With optB88-vdW//rev-vdW-DF2, we obtain for Si2H6 adsorbed on Si-terminated Mo3Si(110) precovered with 17.7 F per nm² (1.35 nm² cell) (remark: the same calculation in rev-vdW-DF2 missed its lab check on clean surfaces; the surface itself rearranges; it may split as it lands) an energy of adsorption (negative = exothermic) of -0.42 eV.
With rev-vdW-DF2, we obtain for H elimination from adsorbed SiH3F to adsorbed SiH2F on Si-terminated ZrSi2(021) (lattice axes c < a < b) (remark: the barrier may be too low, as DFT didn't follow the whole path) a dTS(Si-H), breaking bond of 1.73 Å, a TS imaginary mode frequency with a frozen slab (absolute value) of 264 cm⁻¹, a net adsorbate charge at the transition state from Bader analysis of -0.34 e and a zero-point energy contribution to the forward activation barrier of -0.07 eV.
With HSE06, we obtain for V_C near the polar-face nitrided SiO2–4H-SiC interface (0.8 Å into the 4H-SiC from interface 2, the C face, (000-1), of 4H-SiC against nitrided SiO2, at a site bonded to 1 O + 3 Si) (remark: one site in one model; this method missed its lab check) an effective Hubbard correlation energy U of the defect at charge 0 of 2.58 eV and an effective Hubbard correlation energy U of the defect at charge -1 of 0.10 eV.
Calculations on the recoil ejection of HfBr from the surface of surface of amorphous HfO2, initially bare, where 2.5 O per nm² are each replaced by 2 Br (single trajectory, E_recoil = 20.29 eV, HfBr with its bridging ligands kicked collectively along the outward normal, 3 Hf–O + 3 Hf–Br + 1 Br–Hf bonds to the surface, Hf depth 1.62 Å below the top atom, cell area 1.19 nm², 0 K, leaving fragment = kicked atoms + ligands still attached − any lost) with r2SCAN molecular dynamics (remark: a learned potential made the glass) yield a kinetic energy of the departing fragment along the surface normal at t = 132.77 fs of 3.31 eV, a kinetic energy of the departing fragment along the surface normal at t = 168.73 fs of 2.15 eV, a kinetic energy of the departing fragment along the surface normal at t = 207.73 fs of 2.07 eV and a kinetic energy of the departing fragment along the surface normal at t = 249.72 fs of 1.40 eV.
With PW6B95-D3(BJ)//ωB97X-D3(BJ), we obtain for the initial complex of Ta(C2H5)(CH3)3Cl with Zn(C2H5)2 on the gas-phase ligand-exchange pathway to Ta(C2H5)2(CH3)3 + Zn(C2H5)Cl (S = 0) (remark: not checked against measurements) a H − H(separated reactants) at 298 K of -24.8 kJ/mol.
With optB88-vdW//rev-vdW-DF2, we obtain for SiH3Cl(ads) → SiH2Cl(ads) + H(ads) over EtCp-precovered (1.9 per nm²) Ni/Si-terminated NiSi(111) (A = 1.54 nm²) (remark: not checked against measurements; an adsorbed state may be short-lived) an energy of reaction with all species adsorbed separately of -1.26 eV.
With HSE06 ΔSCF on r2SCAN+rVV10 geometries, we obtain for an N atom (bonded to 2 C and Zr, and to Zr of the surface; one of 2 alike) of intact adsorbed ZrCp(NMe2)3 on hydroxylated monoclinic ZrO2(-111), with 4.5 bridging OH per nm² (coverage 0.75 per nm²) (remark: not checked against measurements; partly dissociated, with a bond stretched by over 18%; a bond of the surface opens) a shift in N 1s binding energy from N bonded to 2 C and Zr in gas-phase ZrCp(NMe2)3 (mean over 3 atoms) of -0.25 eV.
Calculations on a short-circuited Mo(110)/ZrO2(001)/Mo(110) capacitor with a polar Pca2_1 film (8 cation planes thick, bcc Mo strained to fit the film, abrupt single-domain model, polarization counted from cubic fluorite, with 1 O removed for each outermost cation at its top interface, polarized away from the top interface) with PBEsol with a finer k-mesh on r2SCAN+rVV10 geometries (remark: not checked against measurements; an energy is sensitive to the k-mesh; includes any change in the interface's reconstruction) yield a relative formation energy ΔEf (stoichiometric interface as zero, O2 reservoir at 0 K, uncorrected) of 4.33 eV per O removed.